{"compound": "ZrTiTa2V4Ge4", "space_group": "Pmm2, no. 25", "system": "2/2 SL", "method": "LDA", "remark": "doubtful: it includes the strain energy of another functional's geometry", "ΔHf [eV per atom]": -0.5}
{"compound": "Ti4Fe2IrRh", "space_group": "P4/nmm, no. 129", "system": "2/2 SL", "method": "r2SCAN", "remark": "doubtful: it includes the strain energy of another functional's geometry", "ΔHf [eV per atom]": -0.6}
{"compound": "RhIn2", "space_group": "P4/mmm, no. 123", "method": "PBEsol", "ΔHf [eV per atom]": -0.3}
{"compound": "TiMoS2TeSe", "space_group": "P3m1, no. 156", "system": "2/2 SL", "method": "HSE06", "theoretical band gap [eV]": 0.0}